| formula | case | functional | remark | result |
|---|---|---|---|---|
| otherwise H-terminated Si(110) | reaction SnCl2(g) → SnCl2* (addition to dangling bonds; the Sn atom bridges the two sites) at two bonded surface atoms (bare Si and bare Si), surface cell area 1.25 nm² | HSE06-D3(BJ)//r2SCAN+rVV10 with a ωB97M-V cluster correction | not checked against measurements; one of the step's bonds has already formed | adsorption energy before reaction (negative if bound) -1.00 eV |
| α-cristobalite SiO2(101) with 4.9 Si-H per nm² | etch step (*O)3SiH + HCl(g) → (*O)3SiCl + H2(g) (HCl replacing H), 1.63 nm² supercell | r2SCAN+rVV10 | not checked against measurements | reactant adsorption energy (negative if bound) -0.27 eV; reaction energy from separated reactants to separated products -0.96 eV; reaction energy ΔE_r (free reactants to adsorbed products, desorption excluded) -1.02 eV; energy required to desorb the volatile reaction product 0.06 eV |